Simulation summary

Nb [Im-3m], -3% uniaxial strain along [110] by DFT-PBEsol (remark: doubtful) → E(ε) − E(0) 3.457 meV per atom